Computed values

the monoclinic Ga₂Al₃As₅ (010) surface (#8) (6.0 Å thick) was studied in vdW-DF3-opt2, where its ionization energy equals 5.42 eV.
Pb on the Sn site in orthorhombic calcium orthostannate (Ca₂SnO₄) (#74) (1 out of 4) was studied in GW (G₀W₀@r2SCAN), where its computed widest gap near the Fermi level equals 3.393 eV and its computed gap between filled and empty levels equals 3.393 eV. In experiments on undoped Ca2SnO4 (Pbam), the band gap is 5.05 eV.
Within r²SCAN, a neutral Ga-on-Mg antisite (12-fold site) in hexagonal Mg₆CuGa₂ (#189) (supercell of 27 atoms) is found to have a mean outward shift of the defect site's first shell of neighbours of -0.069 Å and a largest shift of a host atom of 0.237 Å.
tetragonal TaPd₉InGa (#139) was studied in MACE-MPA-0 (machine-learned potential), where its elastic constant C44 equals 87.50 GPa, its highest zone-centre vibration of the computed cell equals 222.2 cm⁻¹, its energy of mixing from TaPd9Ga2 and TaPd9In2 in the I4/mmm structure equals 5.884 meV/atom, its Poisson's ratio (Hill average) equals 0.320, its longitudinal speed of sound in a polycrystal equals 4.699 km/s and its transverse speed of sound in a polycrystal equals 2.419 km/s.
The (100) surface of Ni8In (I4/mmm) (7.6 Å film) was studied in r²SCAN, where its work function equals 4.25 eV.
Within r²SCAN, the trigonal BaYPd₂Ga₂ (112̄0) surface (#164) (6.8 Å thick) is found to have a mean distance to the nearest neighbour of 2.753 Å, a distance between the film's outermost nuclei of 4.702 Å and a shortest distance between two atoms of 2.563 Å.
Within HSE06, the tetragonal BaSrTe₂ (110) surface (#123) (10.2 Å thick) is found to have an electron affinity of 2.29 eV.
Within r²SCAN, Ce on the Mo site in orthorhombic molybdenum diphosphide (MoP₂) (#36) (1 out of 12) is found to have a lattice constant a of 3.229 Å, a lattice constant b of 11.31 Å, a lattice constant c of 5.036 Å, a mean distance from the doped site to its 7 nearest neighbours of 2.699 Å and a change in volume per atom of 3.846 %.
the tetragonal IrCo₂Pt (100) surface (#129) (3.7 Å thick) was studied in HSE06, where its computed band gap equals 0.00 eV.
Co2PdAu5Ni6 (C2) was studied in PBEsol, where its volume equals 13.2 Å³/atom.
A 2D slab of monoclinic Sn₂S₃Se (#8) (2L) was studied in r2SCAN+D3(BJ), where its cleavage energy equals 0.30 J/m2.
the monoclinic Hf₅C₄N (100) surface (#12) (4.7 Å thick) was studied in HSE06, where its computed band gap equals 0.00 eV.
Within rSCAN, Te substituting for I in CsH2I (Pmmn) (1 in 8) (remark: doubtful: it includes the strain energy of another functional's geometry) is found to have a substitution energy of 2.53 eV.
Within r2SCAN+rVV10, triclinic ScIn₅CN₅ (#1) (near pair) (remark: doubtful: it includes the strain energy of another functional's geometry) is found to have an interaction energy of the pair (negative for attraction) of -0.329 eV.
Zr substituting for Ca in CaRh2Ge2 (I4/mmm) (1 in 5) was studied in HSE06, where its substitution energy equals 0.78 eV.
Within HSE06+D3(BJ), P substituting for Se (site 1 of 5) in Ta2W3S5Se5 (Cm) (1 in 15) is found to have a substitution energy of 1.49 eV.
Within r²SCAN, the trigonal Tl₂ZrF₆ (101̄0) surface (#164) (15.8 Å thick) is found to have an ionization energy of 7.40 eV.
Within PBEsol, orthorhombic Fe₅Pt₄Ni (#47) is found to have a lattice constant a of 2.662 Å, a lattice constant b of 3.675 Å, a lattice constant c of 13.22 Å, a density of 14.36 g/cm³, a mean distance to the nearest neighbour of 2.563 Å and a shortest distance between two atoms of 2.408 Å.
The (010) surface of Al2AsSb (Pmc21) (21.7 Å film) was studied in LDA, where its electron affinity equals 4.31 eV.
Within LDA, a neutral Zn vacancy in rhombohedral SrMg₂Zn₂In₂ (#166) (supercell of 49 atoms) is found to have a density of states within about 0.4 eV of the Fermi level of 0.343 states/eV per atom.
Within r²SCAN, P on the Se site in hexagonal Zn₄S₃Se (#186) (1 out of 6) is found to have a lattice constant a of 3.841 Å, a lattice constant c of 25.31 Å, a mean distance from the doped site to its 4 nearest neighbours of 2.304 Å and a change in volume per atom of -0.605 %.
Cd on the Mg site in cubic MgYAu₂ (#225) (1 out of 8) was studied in MN15-L, where its density of states within about 0.4 eV of the Fermi level equals 0.558 states/eV per atom.
SrMg4Pd2 (P42/mnm) was studied in HSE06, where its density of states within about 0.4 eV of the Fermi level equals 0.359 states/eV per atom.
Within PBEsol, trigonal MgZn₃S₂Se₂ (#156) is found to have a computed widest gap near the Fermi level of 1.335 eV and a computed gap between filled and empty levels of 1.335 eV.